Simulation summary

Formula & Space group & Functional & Average distance d_avg from Na to the 8 nearest atoms [angstrom] & Average distance d_avg from Li to the 8 nearest atoms [angstrom] \\
\hline
NaLiSc2F8 & No. 10 & DFT-PBE & 2.454 & 2.378 \\